Computed values

With revTPSS, we obtain for LiZrRhSn in F-43m a hole effective mass (harmonic mean over directions) of 0.942 m_0. Calculations on Y2Co2Te in P-6m2 with r2SCAN+SOC yield a density of electronic states g(E) within roughly 0.2 eV on either side of the Fermi level of 0.514 states/eV per atom, a maximum local spin moment of 1.518 Bohr magnetons and a largest magnitude of the atomic orbital moment μL of 0.055 Bohr magnetons. Calculations on Ca2Pd3Ga in R-3m with HSE yield a c33 of 170.2 GPa, a c44 of 22.21 GPa, an isotropic Poisson ratio (VRH) of 0.322, a longitudinal sound velocity vl (polycrystalline) of 4.439 km/s, a transverse wave speed cT in a polycrystalline solid of 2.277 km/s and a Debye temperature derived from elastic moduli of 284.3 K. Calculations on Y3AsS2 in P-3m1 with r²SCAN yield an intrinsic resistivity at 300 K of 26.3 micro-ohm cm. In the lab, BeSe (F-43m) at ambient pressure shows a band gap of 4.2 eV. Calculations on zinc-blende BeSe in F-43m (pressure: 20 GPa) with LDA yield a calculated energy band gap of 2.08 eV. With GGA-PBEsol, we obtain for CrB-type YCo in Cmcm a frequency of the lowest Γ-point optical mode (negative values denote imaginary frequencies) of 108.8 cm^-1. Calculations on B2 NiMn in Pm-3m with rSCAN yield a density of electronic states g(E) within roughly 0.2 eV on either side of the Fermi level of 0.560 states/eV per atom, a mean Fermi speed of 4.075 10⁵ m/s, a degree of spin polarisation around EF of -42.67 % and a maximum local spin moment of 3.849 Bohr magnetons. With EV93, we obtain for Cu2PbGeCl6 in R-3 (remark: doubtful) a hole effective mass (harmonic mean over directions) of 3.197 m_0.